crystal & symmetry & system & functional & remark & top zone-centre optical mode [cm⁻¹] \\
\hline
Nb$_3$B$_4$ & #71 & ε$_{biax}$ = -2.4% in the (100) plane & PBEsol & without LO-TO splitting & 839 \\